DFT results

Q: What does r²SCAN give for the neutral gallium vacancy (site 1 of 3) in rhombohedral Al₅Ga₃P₂As₆ (R3m, No. 160) (supercell size: 48 atoms)?
A: The average outward breathing displacement of the defect's nearest neighbours is -0.222 angstrom and the maximum atomic displacement in the host lattice is 0.228 angstrom.

Q: What does GGA-PBEsol give for the (11-20) surface of Ga3AlPAs3 (P3m1) (9.9 Å film)?
A: The conduction band minimum below the vacuum level is 3.99 eV.

Q: What does r²SCAN give for the (100) tetragonal Sc₄GeS₃ surface (I4/mmm, No. 139) (film thickness 10.5 Å) (remark: doubtful)?
A: The workfunction is 3.17 eV.

In the lab, Rb2TiBr6 (Fm-3m) shows a formation enthalpy of -1517 kJ/mol.
Q: What does vdW-DF give for cubic Rb₂TiBr₆ (rubidium hexabromotitanate(IV)) (Fm-3m, No. 225)?
A: The E_f is -1.89 eV/atom.

Q: What does MACE-MPA-0 (machine-learned potential) give for the neutral strontium vacancy in tetragonal SnIr₄Sr₂Sb₃ (P-4m2, No. 115) (supercell size: 30 atoms, reference: pure elements)?
A: The formation enthalpy is 3.28 eV.

Q: What does DFT-LDA give for tetragonal Nb₅Ge₂Sb (I4/mcm, No. 140)?
A: The DOS within ~0.4 eV of E_F is 0.587 states/eV per atom.

Q: What does HISS give for hexagonal Al₃AuLa₃Si₂ (P-62m, No. 189)?
A: The calculated bandgap is 0.00 eV.

Q: What does PET-MAD-S 1.6+D3(BJ) (machine-learned potential) give for monoclinic CaSr₂I₆ (C2/m, No. 12)?
A: The bulk modulus K is 12 GPa.

Q: What does r²SCAN give for germanium-site sodium in orthorhombic Cu₂GeS₃ (copper germanium sulphide) (Imm2, No. 44) (1 out of 5)?
A: The DOS within ~0.4 eV of E_F is 0.398 states/eV per atom.

Task: estimate the rev-vdW-DF2 result for a sheet of LuInI6 (C2) (1 layer).
Answer: conduction band minimum below the vacuum level 4.84 eV

Q: What does OFR2 give for monoclinic SnVS₄ (P2₁/c, No. 14)?
A: The calculated bandgap is 0.00 eV.

Q: What does PET-OMAD-S (machine-learned potential) give for monoclinic W₄ZnMg₃O₁₆ (C2, No. 5)?
A: The v_t (polycrystal) is 2.875 km/s and the Debye temperature derived from elastic moduli is 431.4 K.

Q: What does GGA-PBEsol give for iron-site tin in epsilon-iron monosilicide (with 12.5% tin)?
A: The a-axis lattice constant is 4.511 angstrom, the ⟨d_NN⟩ (dopant site, 13-fold coordination) is 2.646 angstrom and the volumetric strain based on volume per atom is 7.480 %.

Q: What does HISS give for carbon-site nitrogen (next to 4 Sn) in orthorhombic SnSi₃C (Imm2, No. 44) (1 out of 10)?
A: The DOS within ~0.4 eV of E_F is 0.105 states/eV per atom.

Task: estimate the r2SCAN+SOC result for the neutral tungsten vacancy (site 3 of 3) in orthorhombic Mo₅W₇ (Cmmm, No. 65) (supercell size: 24 atoms).
Answer: DOS within ~0.4 eV of E_F 0.541 states/eV per atom

Q: What does GGA-PBEsol give for MnP-type palladium monosilicide?
A: The Debye temperature derived from elastic moduli is 408.2 K.

Q: What does r²SCAN give for the (11-20) surface plane of rhombohedral CsSrBr₃ (cesium strontium bromide) (R3c, No. 161) (film thickness 16.7 Å)?
A: The calculated bandgap is 4.88 eV.

Q: What does GGA-PBEsol give for magnesium-site zinc in tetragonal AgMgSr₂ (P4/mmm, No. 123) (1 out of 8)?
A: The substitutional energy is -0.05 eV.

Q: What does r²SCAN give for Ti4Zn (Fmmm)?
A: The a-axis lattice constant is 4.088 angstrom, the unit cell dimension b is 4.111 angstrom, the unit cell dimension c is 19.74 angstrom, the crystallographic density D_x is 5.142 g/cm^3, the mean NN distance is 2.812 angstrom and the average nearest-neighbor distance around Ti (CN = 12) is 2.875 angstrom.

Task: estimate the SOGGA result for a neutral Y vacancy (11-fold site) in Y6Ga2Al (P-62m) (27-atom cell).
Answer: DOS within ~0.4 eV of E_F 1.216 states/eV per atom

Task: estimate the r2SCAN+D3(BJ) result for the neutral lead vacancy in trigonal PbLa₂Cl₂ (P-3m1, No. 164) (supercell size: 30 atoms) (remark: doubtful).
Answer: total spin moment per cell 0.221 μB and maximum spin magnetic moment on a single atom 0.017 μB

Q: What does GGA-PBEsol give for a neutral I interstitial in Y6RuI10 (P-1) (34-atom cell) (remark: doubtful: the moment doesn't fit the electron count, so bands are partly filled on this k-mesh)?
A: The total spin moment per cell is 2.5 μB and the maximum spin magnetic moment on a single atom is 0.154 μB.

Task: estimate the BEEF-vdW result for Ta2Mn2NbNi (C2/m).
Answer: DOS within ~0.4 eV of E_F 1.121 states/eV per atom

Q: What does r2SCAN+D3(BJ) give for a 2D slab of rhombohedral ZnSnO₃ (zinc tin trioxide) (R3m, No. 160) (1-layer)?
A: The cleavage energy E_cl is 0.58 J m-2.

Task: estimate the PET-MAD-S 1.6 (machine-learned potential) result for the (110) tetragonal Au₃Ca₂Sr surface (P4/mmm, No. 123) (film thickness 5.1 Å).
Answer: γ_surf 0.65 J m-2

Task: estimate the HSE result for monoclinic Sc₃Y₂LaO₉ (Cm, No. 8).
Answer: calculated bandgap 4.91 eV

Task: estimate the GGA-PBEsol result for the neutral lanthanum vacancy in orthorhombic lanthanum manganese oxide (supercell size: 40 atoms).
Answer: total spin moment per cell 29 μB and maximum spin magnetic moment on a single atom 3.080 μB

Q: What does r²SCAN give for the (100) tetragonal Al₂Ni₂Y surface (I4/mmm, No. 139) (film thickness 7.9 Å)?
A: The mean NN distance is 2.469 angstrom, the height difference between the highest and lowest nuclei in the film is 5.933 angstrom and the separation of the closest pair of atoms is 2.257 angstrom.

Q: What does HSE give for the (100) monoclinic RbO₂F₂ surface (C2/m, No. 12) (film thickness 6.7 Å)?
A: The DOS within ~0.2 eV of E_F is 0.167 states/eV per atom.

Q: What does AM05 give for the (100) tetragonal NbMnO₄ surface (I-4m2, No. 119) (film thickness 5.8 Å)?
A: The DOS within ~0.2 eV of E_F is 0.144 states/eV per atom, the degree of spin polarisation around E_F is 95.66 % and the maximum spin magnetic moment on a single atom is 3.968 μB.

Task: estimate the DFT-LDA result for Hg substituting for Cu in a sheet of CuC4N2H4Cl2 (1 in 4).
Answer: IP 5.64 eV

Task: estimate the optB88-vdW result for the (110) cubic GaInYLa surface (F-43m, No. 216) (film thickness 7.9 Å).
Answer: DOS within ~0.2 eV of E_F 1.259 states/eV per atom